Simulation summary

monoclinic Y3Sc2InN6 (C2/m, #12)
functional: PET-OMat-S (machine-learned potential)
mean atomic volume: 13.5 Å^3/atom

Mo2SeTe3 (C2/m), sheet, 1 layer
functional: rMS-RPBEl
remark: doubtful: it includes the strain energy of another functional's geometry
formation energy per atom: -0.38 eV/atom

hexagonal Ti6PtGe2 (P-62m, #189), neutral platinum-on-titanium antisite defect (PtTi) (13-fold site), 27-site supercell
functional: GGA-PBEsol
density of states within about 0.4 eV of the Fermi energy: 0.967 states/eV per atom

2H-tungsten diselenide, substitutional lutetium on the tungsten site (LuW), substitution level 1/8
functional: rVV10
remark: doubtful
net magnetic moment of the simulation cell (spin only): 0.936 μB

orthorhombic U2CoPtSn (Pmc2_1, #26)
functional: r2SCAN+SOC
remark: doubtful
density of states within about 0.4 eV of the Fermi energy: 1.310 states/eV per atom
largest local spin magnetic moment μ_spin: 1.964 μB
maximum absolute local orbital moment: 1.106 μB

triclinic Ti5Ni4P4 (P-1, #2), neutral titanium vacancy (VTi) (11-fold site), 26-atom cell, μi = μi(pure element)
functional: BEEF-vdW
remark: doubtful: it includes the strain energy of another functional's geometry
ΔEf: 3.09 eV

(110)-oriented monoclinic La3NTeSe surface (P2_1/m, #11), d_slab = 3.8 Å
functional: HSE
remark: doubtful: the gap is so narrow that the bands may be crossed or inverted
computed direct band gap: 0.213 eV

Mg4AlNbO8 (F-43m), neutral Mg vacancy, 56-atom cell
functional: GGA-PBEsol
net magnetic moment of the simulation cell (spin only): 2 μB
largest local spin magnetic moment μ_spin: 0.391 μB

(110)-oriented orthorhombic V2Cr2GaSe8 surface (Imm2, #44), d_slab = 15.1 Å
functional: r2SCAN+rVV10
conduction band minimum below the vacuum level: 5.17 eV

tetragonal TlCuMnSe2 (I-4m2, #119), neutral selenium vacancy (VSe), 25-atom cell, μi = μi(pure element)
functional: GGA-PBEsol
remark: not the ground state
ΔEf: 2.73 eV

(11-20)-oriented hexagonal WMo2Ru3 surface (P-6m2, #187), d_slab = 8.2 Å
functional: DFT-LDA
work function: 4.51 eV

orthorhombic barium thiosilicate (Ama2, #40)
functional: r²SCAN
directional harmonic mean hole mass ⟨1/mh*⟩⁻¹: 1.303 m₀

(11-20)-oriented trigonal ordered Ga0.75Al0.25As surface (P3m1, #156), d_slab = 10.0 Å
functional: PBE0@PBE
computed bandgap: 2.59 eV
measured: Ga0.75Al0.25As (alloy, F-43m): band gap 1.81 eV (film, 300 K, direct, reflectivity)

Mg3Pd2AuGa3 (P-62m), In substituting for Mg, 1 in 9
functional: r²SCAN
unit-cell parameter a: 7.386 Å
c lattice constant: 3.227 Å
average distance from the dopant site to its 13 nearest neighbors: 2.983 Å
atomic volume change ΔΩ/Ω0: 0.936 %

tetragonal ordered Mg0.5Zn0.5Pd (I4/mmm, #139), neutral zinc vacancy (VZn), 32-site supercell
functional: r2SCAN+SOC
density of states within about 0.4 eV of the Fermi energy: 0.243 states/eV per atom

rhombohedral ordered PbHf0.5Zr0.5O3 (R-3, #148)
functional: SCAN
computed bandgap: 3.09 eV

monoclinic Li3Al2GaO6 (C2/m, #12)
functional: GGA-PBEsol
CBM effective mass: 0.52 m₀

trigonal TaWC (P-3m1, #164), neutral tantalum vacancy (VTa) (site 1 of 2), 48-site supercell
functional: r²SCAN
density of states within about 0.4 eV of the Fermi energy: 0.391 states/eV per atom

TiSe (Pnma)
functional: HSE
computed bandgap: 0.00 eV

orthorhombic Co13Ni3 (Amm2, #38), neutral nickel vacancy (VNi) (next to 10 Co and 2 Ni), 32-site supercell
functional: EV93
density of states within about 0.4 eV of the Fermi energy: 0.955 states/eV per atom
near-EF spin polarization: -70.03 %
net magnetic moment of the simulation cell (spin only): 46.74 μB
largest local spin magnetic moment μ_spin: 1.744 μB

triclinic Rb2ZnP2Se6 (P-1, #2), substitutional antimony on the selenium site (SbSe) (site 5 of 6), substitution level 1/24
functional: HSE
remark: doubtful
computed maximum bandgap in the neighbourhood of the Fermi energy: 1.363 eV

triclinic ordered Mg0.25Cd0.5Zn0.25O (P1, #1), neutral magnesium vacancy (VMg), 32-atom cell, μi = μi(pure element)
functional: r²SCAN
ΔEf: 9.00 eV

cubic Ba2ZrSnO6 (Fm-3m, #225), substitutional lead on the tin site (PbSn), substitution level 1/4
functional: SOGGA
substitution energy E_sub: 3.03 eV

Heusler HfNi2Al (Fm-3m), neutral Al vacancy, 32-atom cell
functional: r²SCAN
density of states within about 0.4 eV of the Fermi energy: 0.630 states/eV per atom